Calculated properties

Within r²SCAN+rVV10, MgZn5CdO7 (Cm) is found to have a computed bandgap of 1.08 eV.

CdPtNiZn (I-4m2) was studied in HSE12, where its computed bandgap equals 0.00 eV.

Within DFT-HSE06, YSc3Al4Sn4 (Cm) is found to have a computed bandgap of 0.00 eV.

Within HLE17, K2ThPbSeS3 (Pm) is found to have a computed bandgap of 2.03 eV.

LaRh2NiB (P4/mmm) was studied in HSE12, where its computed bandgap equals 0.00 eV.

Within GLLB-SC, Cd4S3Se (Amm2) is found to have a computed bandgap of 1.90 eV.

Within DFT-r2SCAN, Hf2Au3Li (P4mm) (on the lattice of Hf2Au3Cu) is found to have a computed bandgap of 0.00 eV.

CaV2O6 (C2/m) (-4.5% equibiaxial strain in (001), other strain components zero) was studied in RS-DDH, where its computed bandgap equals 5.38 eV.

half-Heusler YNiBi (F-43m) was studied in WC, where its computed bandgap equals 0.21 eV.

FrPdO2 (Cmcm) was studied in HISS, where its computed bandgap equals 0.00 eV.

IrRhPt10 (C2/m) was studied in r²SCAN+SOC, where its computed bandgap equals 0.00 eV.

Ga2AsSb (P3m1) (external pressure of 6 GPa) was studied in r²SCAN0, where its computed bandgap equals 1.15 eV. As measured, GaAs0.5Sb0.5 (alloy, F-43m) at ambient pressure has a band gap of 0.81 eV.

Within r²SCAN+D3(BJ)-ATM+SOC, Ge4S5Se3 (Pm) (on the lattice of Pt4S5Se3) is found to have a computed bandgap of 0.00 eV.

Au2SnSb (R-3m) (under biaxial strain of -0.75% in the (11-20) plane) was studied in HSE12s, where its computed bandgap equals 0.00 eV.

MnGaSn (I4mm) (under biaxial strain of +0.5% in the (001) plane) was studied in HISS, where its computed bandgap equals 0.00 eV.

MoNbCN (P2_1/m) (with the lattice vectors of TiNbCN) was studied in DFT-PBEsol, where its computed bandgap equals 0.00 eV.

Within HISS, TlSrFCl2 (P2_1/m) is found to have a computed bandgap of 5.56 eV.

Within DFT-HSE06, AlBN2 (P-4m2) (external pressure of 5 GPa) is found to have a computed bandgap of 4.42 eV.

Within optB88-vdW, BiSbIn2O6 (Pmn21) (-1% uniaxial strain along [001]) is found to have a computed bandgap of 1.94 eV.

Pt3Cd2 (P-3m1) was studied in DFT-HSE06, where its computed bandgap equals 0.00 eV.

Within HSEsol, MnP-type NiGe (ε_[001] = +2%, uniaxial) is found to have a computed bandgap of 0.00 eV.

Within DFT-r2SCAN, Cu2Ga2STe3 (C2) (under biaxial strain of -1% in the (001) plane) is found to have a computed bandgap of 0.84 eV.

Within DFT-HSE06, TlSbF6 (C2/m) (+0.5% biaxial strain in the (001) plane) is found to have a computed bandgap of 5.37 eV.

BeZn2Te3 (P3m1) was studied in r²SCAN+rVV10, where its computed bandgap equals 2.26 eV.